Calculated properties

| compound | space group | functional | result |
|---|---|---|---|
| FrLiAg2S2 | C2/m | HSE06 | mean interatomic distance between lithium and its 2 nearest neighbouring atoms 2.279 Å; mean interatomic distance between silver and its 2 nearest neighbouring atoms 2.362 Å |
| Ca6Li2N3NaTe3 | No. 12 | HSE06 | mean interatomic distance between lithium and its 2 nearest neighbouring atoms 2.116 Å; mean interatomic distance between sodium and its 2 nearest neighbouring atoms 2.409 Å |
| Na2LiCa6N3Se3 | C2/m | r2SCAN | mean interatomic distance between lithium and its 2 nearest neighbouring atoms 1.979 Å; mean interatomic distance between sodium and its 2 nearest neighbouring atoms 2.305 Å |